[r2SCAN with spin–orbit coupling] BaBON [#14]: SOC-corrected r2SCAN band gap = 3.20 eV